Simulation summary

DFT-PBEsol gives the yttrium copper antimonide YCu2Sb (P63/mmc, No. 194) a DOS near EF (about ±0.2 eV) of 0.119 states/eV per atom.

r²SCAN+rVV10 predicts that ZrTaSnS6 (Cm) has a DOS near EF (about ±0.2 eV) of 0.242 states/eV per atom.

DFT (r2SCAN) predicts that Co2SiGe (Cm, No. 8) (under uniaxial strain of +1.6% in the [001] direction) has a DOS near EF (about ±0.2 eV) of 0.504 states/eV per atom, an E_strain of 2.743 meV atom⁻¹ and a uniaxial stress (+ tensile, − compressive) of 4.505 GPa.

DFT-PBEsol predicts that the lanthanum boride LaB6 (Pm-3m, No. 221) (lattice fixed to that of CaB6) has a DOS near EF (about ±0.2 eV) of 0.128 states/eV per atom, an isotropic shear modulus μ (Hill approximation) of 133.6 GPa, a Young's modulus (Voigt–Reuss–Hill average) of 322.0 GPa, a C11 of 493.2 GPa, a C12 of 26.79 GPa and a C44 of 90.30 GPa. Experimentally, unstrained LaB6 (CaB6 type, Pm-3m) has a Young's modulus of 478 GPa. Experimentally, unstrained LaB6 (Pm-3m) has a C11 of 453.3 GPa (single crystal, 300 K, sound velocity), a C12 of 18.2 GPa (single crystal, 300 K, sound velocity) and a C44 of 84 GPa (single crystal, 200 K, ultrasonic).

hybrid DFT (HSE06) predicts that the Ti-Ta-Mo-Ir compound TiTaMoIr (F-43m, No. 216) has a DOS near EF (about ±0.2 eV) of 0.178 states/eV per atom, an average Fermi velocity of 4.050 10⁵ m/s, an isotropic shear modulus μ (Hill approximation) of 130.9 GPa, a Young's modulus (Voigt–Reuss–Hill average) of 336.1 GPa, a C11 of 502.5 GPa and a C12 of 138.1 GPa.

DFT (r2SCAN) predicts that TiTaIrRu5 (Pmm2) has a DOS near EF (about ±0.2 eV) of 1.091 states/eV per atom, an isotropic shear modulus μ (Hill approximation) of 130.7 GPa, a Young's modulus (Voigt–Reuss–Hill average) of 341.0 GPa, a Voigt-Reuss-Hill Poisson ratio ν_VRH of 0.304, an aggregate compressional wave velocity VP of 5.880 km s⁻¹ and a transverse wave speed cT in a polycrystalline solid of 3.119 km s⁻¹.

DFT (r2SCAN) gives the Al-W-Mo compound AlW4Mo5 (P4/mmm, No. 123) (remark: doubtful) a DOS near EF (about ±0.2 eV) of 0.669 states/eV per atom.

r²SCAN+SOC gives the Ca-Mg-In-Ga compound Ca3Mg3In2Ga (P-62m, No. 189) (remark: doubtful) a DOS near EF (about ±0.2 eV) of 0.485 states/eV per atom.

DFT (r2SCAN) predicts that the Pt-Pd-Ni compound Pt4PdNi5 (P4/mmm, No. 123) has a DOS near EF (about ±0.2 eV) of 1.056 states/eV per atom, a spin polarization near the Fermi level of -67.26 %, a maximum local spin moment of 0.960 μ_B and an orbital contribution to the magnetic moment of the most magnetic element of 0.055 μ_B.

MVS gives the Cu-Al compound Cu3Al5 (C2/m, No. 12) a DOS near EF (about ±0.2 eV) of 0.294 states/eV per atom.

DFT-PBEsol predicts that the rubidium mercury fluoride Rb2HgF6 (Fm-3m, No. 225) (under uniaxial strain of +0.8% in the [001] direction) (remark: doubtful: the average over energy may be far from the value at the Fermi level itself, and can even change the other way) has a DOS near EF (about ±0.2 eV) of 0.978 states/eV per atom.

hybrid DFT (HSE06) predicts that In3As2Sb (P-3m1) (-2.4% uniaxial strain along [0001]) has a DOS near EF (about ±0.2 eV) of 0.361 states/eV per atom.